HfO₆V₂ (C2/m) was studied in r2SCAN+U, where its free path beyond which half of the heat is carried at 300 K by the Boltzmann equation in r2SCAN+U equals 36.7 nm and its share of the heat-carrying phonons' scattering that is by four-phonon collisions at 300 K by the Boltzmann equation in r2SCAN+U equals 9.0 %.